the rhombohedral Co2 Se3(0001) surface (space group R-3c, No. 167) (7.7 Å thick) was studied in LDA, where its surface formation energy equals 0.44 J/m^2.
Within PBEsol, monoclinic Al1 F6 Na3 (space group P2_1/c, No. 14) is found to have a calculated maximum gap around the Fermi energy of 6.832 eV and a calculated energy of the lowest unoccupied state relative to the highest occupied state of 6.832 eV.
TiAg2 (space group P6/mmm) was studied in HSE06, where its electronic density of states near the Fermi level (within about 0.2 eV) equals 0.632 states/eV per atom and its mean Fermi velocity ⟨v_F⟩ equals 5.115 10⁵ m/s.
orthorhombic Au4 La2 Ni3 (space group Fmmm, No. 69) was studied in HSE06, where its calculated E_g equals 0.00 eV.
Sc-site La in monoclinic S6 Sb3 Sc1 (space group P2_1/m, No. 11) (substitution level 1/4) was studied in PET-OMat-S+D3(BJ) (machine-learned potential), where its energy of substitution equals -0.93 eV.
Within revTPSS, monoclinic Ge1 Sb1 Te3 (space group P2_1/m, No. 11) is found to have an electronic density of states near the Fermi level (within about 0.4 eV) of 0.499 states/eV per atom.
Within PBEsol, Ba3NiO4 (space group R-3c) is found to have a largest local magnetic moment (spin contribution) of 1.231 μ_B.
Pt-site Mo in trigonal Al3 Pt2 (space group P-3m1, No. 164) (substitution level 1/18) was studied in PBEsol (remark: doubtful), where its energy of substitution equals 3.76 eV.
Within PET-OMat-S (machine-learned potential), Al-site Ga (site 1 of 2) in orthorhombic Al4 Co2 Cu1 Ni1 (space group Amm2, No. 38) (substitution level 1/16) is found to have an energy of substitution of 0.60 eV.
Within r2SCAN, the trigonal Al6 Cu3 Ir1(11-20) surface (space group P3m1, No. 156) (6.2 Å thick) (remark: doubtful) is found to have an electronic density of states near the Fermi level (within about 0.2 eV) of 0.298 states/eV per atom.
Sn-site In in monoclinic Ag3 Au7 Sn2 (space group P2/m, No. 10) (substitution level 1/4) was studied in PBEsol, where its energy of substitution equals -0.14 eV.
monoclinic Cu1 Rh2 Ti2 Zn1 (space group C2/m, No. 12) was studied in rMS-RPBEl (remark: doubtful: it includes the strain energy of another functional's geometry), where its mixing enthalpy with respect to Cmcm TiRhZn and Cmcm TiRhCu equals -6.420 meV per atom.
In substituting for Ta in TaS2 (space group R-3m) (14.3% In) was studied in rVV10 (remark: doubtful: the cells may differ in a second way, such as a distortion that only some of them made, so their differences needn't come from the stated change), where its electronic density of states near the Fermi level (within about 0.4 eV) equals 0.391 states/eV per atom.
Zr-site Hf (6-fold site) in monoclinic C4 Sc2 Zr3 (space group C2/m, No. 12) (substitution level 1/9) was studied in r2SCAN, where its electronic density of states near the Fermi level (within about 0.4 eV) equals 0.354 states/eV per atom.
Within PBEsol, the tetragonal As5 Ga1 In4(100) surface (space group I-4, No. 82) (14.2 Å thick) is found to have a surface formation energy of 0.78 J/m^2.
monoclinic Ag1 Cl7 Rb2 (space group C2/m, No. 12) was studied in r2SCAN, where its volume equals 30.4 Å^3/atom.
Within PBEsol, a neutral Ta-on-W antisite (site 1 of 2) in monoclinic N5 Ta1 W4 (space group Cm, No. 8) (simulation box of 30 atoms) is found to have an electronic density of states near the Fermi level (within about 0.4 eV) of 0.423 states/eV per atom.
Within HSE06, tetragonal Al1 Mo8 Ni3 Rh4 (space group I4/mmm, No. 139) (remark: doubtful: it includes the strain energy of another functional's geometry) is found to have an E_form of -0.03 eV/atom.
Within mBEEF, Nb-site Bi in cubic Al1 Nb1 Ru2 (space group Fm-3m, No. 225) (substitution level 1/8) is found to have an electronic density of states near the Fermi level (within about 0.4 eV) of 0.055 states/eV per atom.
Mo substituting for Fe in L12 FePd3 (space group Pm-3m) (1 in 8) was studied in PBEsol, where its electronic density of states near the Fermi level (within about 0.4 eV) equals 1.043 states/eV per atom, its spin polarization around the Fermi energy equals -44.05 % and its largest local magnetic moment (spin contribution) equals 3.404 μ_B.
the tetragonal In1 Nb1 Zr2(110) surface (space group P4/mmm, No. 123) (7.5 Å thick) was studied in HSE12s+SOC, where its electron work function equals 4.27 eV.
tetragonal B2 Co1 Ir1 Sc1 (space group I-4m2, No. 119) was studied in r2SCAN, where its electronic density of states near the Fermi level (within about 0.4 eV) equals 0.436 states/eV per atom.
the tetragonal Ir1 O4 Ti1(110) surface (space group I4_1md, No. 109) (4.6 Å thick) was studied in v2-sregTM, where its electron work function equals 6.40 eV.
trigonal Co2 Fe3 Ni5 (space group P3m1, No. 156) was studied in PBEsol, where its electronic density of states near the Fermi level (within about 0.4 eV) equals 1.294 states/eV per atom, its spin polarization around the Fermi energy equals -34.68 % and its largest local magnetic moment (spin contribution) equals 2.366 μ_B.